Simulation summary

| compound | system | functional | remark | shift of the vacuum level from the unmodified surface, relative to the potential deep in the slab [eV] |
|---|---|---|---|---|
| α-quartz SiO2(0001) with 9.7 geminal silanols per nm², after adsorbing 2.8 HCl per nm² | 1.44 nm² cell | rev-vdW-DF2//r²SCAN+rVV10 | - | 0.46 |
| initially bare Si(100), with buckled dimers (p(2×2)), after adsorbing 10.2 Br per nm² | 1.18 nm² cell | RPBE//r²SCAN+rVV10 | a rebuilt layer, which a real surface needn't reach; r2SCAN+rVV10 missed its lab check on level shifts | 0.49 |
| reconstructed, F-bearing fluorinated monoclinic ZrO2(-111) surface with 3.0 HF adsorbed per nm² | 1.33 nm^2 surface supercell | rev-vdW-DF2//r²SCAN+rVV10 | a rebuilt layer, which a real surface needn't reach | -0.07 |
| α-Al2O3(0001) (initially bare) at a coverage of 10.2 HCl/nm² | 1.37 nm^2 surface supercell | r²SCAN+rVV10 | a rebuilt layer, which a real surface needn't reach | 2.02 |
| rearranged form of fluorinated β-Ga2O3(010), with terminal F and bridging F, after replacing 0.7 O per nm² by 2 F each | 1.37 nm^2 surface supercell | rev-vdW-DF2//r²SCAN+rVV10 | - | -0.04 |
| initially bare surface of amorphous InGaZnO4 with sulfur replacing 6.0 oxygen atoms per square nanometer | 1.16 nm^2 surface supercell | r²SCAN+rVV10 | a rebuilt layer, which a real surface needn't reach; one patch of a glass that a learned potential made | -0.06 |
| initially bare monoclinic HfO2 (-111) surface at a HBr coverage of 10.7 nm⁻² | 1.31 nm^2 surface supercell | RPBE//r²SCAN+rVV10 | a rebuilt layer, which a real surface needn't reach | 1.30 |
| initially bare Si0.5Ge0.5(100), with buckled dimers (p(2×2)), after adsorbing 4.9 Br per nm² | 1.23 nm^2 surface supercell | rev-vdW-DF2//r²SCAN+rVV10 | one random arrangement of the alloy; r2SCAN+rVV10 missed its lab check on level shifts | 0.70 |